crystal  symmetry  system  theory  remark  directionally averaged hole effective mass (harmonic mean) [m0]
CH3Cl3Sn  Pnma  -  r2SCAN+D3(BJ)  doubtful  1.428
In2O3  #12  external pressure of 15 GPa  GGA-PBEsol  -  1.161